Calculated properties

1. perovskite-type SrTiO3 in which lanthanum replaces 4 of the strontium atoms and gallium replaces 4 of the titanium atoms in 8 formula units, stress-free P1 structure, one SQS configuration, axes of the pseudocubic cell with a ≤ b ≤ c: DFT-LDA (remark: the same calculation in r2SCAN+rVV10 missed its lab check; the cell is polar, so this may be a frozen ferroelectric's response; omits the quantum motion that keeps real SrTiO3 non-polar) soft-mode frequency along a 136 cm-1, soft-mode frequency along b 229 cm-1, soft-mode frequency along c 136 cm-1, soft-mode share of the ionic permittivity along a 0.11, soft-mode share of the ionic permittivity along b 0.15, soft-mode share of the ionic permittivity along c 0.24
2. bare Rh(111) surface, reaction F* + H* → HF (ligand's removal by adsorbed hydrogen; following HF → F* + H*), 0.99 nm² surface cell: transition-state theory on rev-vdW-DF2//r²SCAN+rVV10 (remark: not checked against measurements; its electronic state is in doubt; r2SCAN+rVV10's magnetism here may be an artefact) log10 of the rate constant of crossing the barrier in s⁻¹ (100 °C) 3.9, log10 of the rate constant of crossing the barrier in s⁻¹ (200 °C) 5.9, log10 of the rate constant of crossing the barrier in s⁻¹ (300 °C) 7.3, log10 of the rate constant of crossing the barrier in s⁻¹ (400 °C) 8.2
3. clean RuAl(110) surface, etch step HBr(g) → Br (on 2 Ru) + H (on 2 Ru) (HBr breaking its H-Br bond), 1.00 nm² surface cell: r²SCAN+rVV10 (remark: a state may be no true minimum; its electronic state is in doubt; r2SCAN+rVV10's magnetism here may be an artefact) zero-point correction to the reaction energy (from the separated reactants to the product) 0.01 eV
4. isolated neutral Si–Mo diatomic system, lowest-energy state found, separate α and β spatial orbitals: scalar-relativistic MP2 (remark: unlike r2SCAN's) net number of unpaired spins (1.6 Å apart) 2, net number of unpaired spins (1.8 Å apart) 2, net number of unpaired spins (2 Å apart) 0.00
5. missing O atom near the interface of amorphous HfO2 with amorphous InGaZnO4, 6.3 Å from interface 1 in a-InGaZnO4, coordinated by 2 Ga and 1 In, EF at the a-InGaZnO4 VBM, chemical potential referenced to O2 molecules: HSE06 hybrid DFT (remark: one site in one model; not converged with the cell's size; not checked against measurements) formation energy (charge +1) 2.05 eV
6. an interstitial O2 molecule in amorphous In-Ga-Zn oxide (In:Ga:Zn = 4:2:3), at a site beside a void where it rests at charge 0 as a triplet O2 molecule, with O bonded to Zn at 2.35 Å, and O bonded to Zn at 2.41 Å: HSE06 (relaxed in HSE06) (remark: a learned potential made the glass; not checked against measurements, and a related check on crystals missed; one site in one model) transition level below conduction band (0/-2) 0.13 eV, transition level below conduction band (0/-1) 0.47 eV, transition level below conduction band (-1/-2) -0.21 eV
7. alpha-cristobalite SiO2 (101) surface carrying 4.9 × 10¹⁴ single silanols/cm², band of the bend of CH bonded to two C and Hf (mixed with the C-C stretch of CH bonded to two C and Hf; the highest in wavenumber of 6 such; 2 modes per cell) at the reacting site after the step O-Hf(C5H5)(NMe2)2* → O-HfH(C5H5)(NMe2)* + MeN=CH2 (earlier: HfCp(NMe2)3 binds at O-H and loses NMe2 as HNMe2), cell area 1.6 nm²: r²SCAN+rVV10 (remark: such values missed their lab check in r2SCAN+rVV10; the product may have lower forms) harmonic wavenumber of the band's lowest mode 1457 cm-1, harmonic wavenumber of the band's highest mode 1464 cm-1
8. amorphous oxide of In and Ga in the atomic ratio 1:1, O atom (bonded to 2 In and 1 Ga; 2.68 Å from the defect) at interstitial H (charge -1; as a hydroxyl; nearest metals Ga at 2.4 Å, Ga at 2.5 Å, In at 2.7 Å, In at 2.7 Å and Ga at 2.7 Å): LAK on r²SCAN geometries (remark: such values missed their lab check; a learned potential made the glass; metals trap two of the electrons, and in HSE06 such forms are almost never as stable as charge +1; includes a lasting rearrangement of the glass) quadrupole coupling C_Q of ¹⁷O 4.10 MHz
9. bare Cu(111) surface, I atom (bonded to Zr, and to 3 Cu of the surface; one of 2 alike) of intact adsorbed ZrI4, coverage 1.14 × 10¹⁴ cm⁻²: RPBE ΔSCF on r²SCAN+rVV10 geometries (remark: its lab check passed, but had no case like this) core-level I 3d5/2 binding energy (from the Fermi level, calibrated to one measured line) 619.85 eV
10. [FeF3(OH)]²⁻ in aqueous solution, distorted tetrahedral, quintet: B3LYP-D4/C-PCM with no outer waters O-H bond length of the most positive H 0.967 Å, zero-point energy 40.7 kJ/mol, coordination number of Fe 4
11. a 2-atom Mn cluster on bare AlN(10-10), lowest form found, unreacted with the surface: HSE06+D3(BJ)//r²SCAN+rVV10 (remark: the same calculation in r2SCAN+rVV10 missed its lab check) binding energy per atom against isolated adatoms (positive if bound) 0.19 eV, energy to detach one atom as an isolated adatom 0.39 eV, binding energy per atom against free atoms (positive if bound) 2.27 eV
12. LaPd2Al3 (space group P6/mmm), r2SCAN structure: HSE06 + Boltzmann transport with a constant mean free path (remark: the same calculation in r2SCAN missed its lab check) apparent carrier density from the size of the mean Hall coefficient at 295 K 6.20 ×10²² cm⁻³, Hall mobility at 295 K per nm of mean free path 0.836 cm²/(V s)